{"compound": "α-aluminium oxide", "system": "interstitial N atom, defects of charge +3 at 1×10²⁰ cm⁻³, no scattering by free electrons or holes, mean over crystal directions", "method": "PBEsol (partly with r2SCAN force constants) + T-matrix and Boltzmann transport", "remark": "the same calculation in r2SCAN missed its lab check on dopants that give free carriers; the defect's scattering is probably a little low", "reduction in lattice thermal conductivity at 300 K [%]": 27, "defect contribution to the thermal resistivity at 300 K [m K/kW]": 10}